When Mg3ZnO4 in Pm-3m is calculated with revPBE+D3 (remark: doubtful: it includes the strain energy of another functional's geometry), the energy per atom referenced to the C2/m structure is 1.22 meV atom⁻¹.
When PbSnS2 in Cm is calculated with DFT-LDA (remark: doubtful: it includes the strain energy of another functional's geometry), the energy per atom referenced to the C2/m structure is 0.39 meV atom⁻¹.
When hafnium zirconium oxide (HfZrO4) in I41/a, tetragonal is calculated with r²SCAN (remark: doubtful: it includes the strain energy of another functional's geometry), the energy per atom referenced to the C2/m structure is -28.35 meV atom⁻¹.
We ran r²SCAN on simple cubic Bi (remark: doubtful: it includes the strain energy of another functional's geometry) and found that its energy per atom referenced to the C2/m structure is -15.99 meV atom⁻¹.
We ran GGA-PBE on tantalum sulfide (Ta2S5) in Pbam, orthorhombic and found that its energy per atom referenced to the C2/m structure is 13.74 meV atom⁻¹.
We ran r²SCAN on BiFeO3 in R3c (remark: not the ground state; doubtful) and found that its energy per atom referenced to the C2/m structure is -14.00 meV atom⁻¹.
We ran MACE-MPA-0 (machine-learned potential) on SnSi2 in Fm-3m and found that its energy per atom referenced to the C2/m structure is 638.2 meV atom⁻¹.
When the Hf-Nb compound HfNb in R-3m, rhombohedral is calculated with GGA-PBE (remark: doubtful: it includes the strain energy of another functional's geometry), the energy per atom referenced to the C2/m structure is 32.92 meV atom⁻¹.
We ran rigid-ion Morse (force field) on magnesium zinc oxide (MgZnO2) in R-3m, rhombohedral and found that its energy per atom referenced to the C2/m structure is -0.61 meV atom⁻¹.
When bridgmanite (MgSiO3) in Pnma, orthorhombic is calculated with MACE-MPA-0+D3(BJ) (machine-learned potential), the energy per atom referenced to the C2/m structure is -41.00 meV atom⁻¹.
When Pb2SSe in P4/mmm, tetragonal is calculated with GGA-PBE (remark: doubtful: it includes the strain energy of another functional's geometry), the energy per atom referenced to the C2/m structure is 5.96 meV atom⁻¹.
When 2H-SiGe is calculated with GGA-PBEsol, the energy per atom referenced to the C2/m structure is 18.19 meV atom⁻¹.